formula  case  theory  remark  A_iso(¹⁷⁷Hf) [MHz]  ¹⁷⁷Hf anisotropic hyperfine parameter b (A∥ = a + 2b) [MHz]
monoclinic HfO2  C–Ti complex (CO–TiHf), charge -1, spin 1/2, on the O site with 4 Hf at a mean 2.20 Å, about C1 symmetry, nucleus: Hf with 6 O at 2.03 to 2.26 Å and 1 C at 2.34 Å, 2.34 Å from the atom with the most spin  r2SCAN on HSE06 geometries  hardly checked against measurements for such a metal; this charge is never the stable one; the isotropic part lacks core polarization  98.7  13.4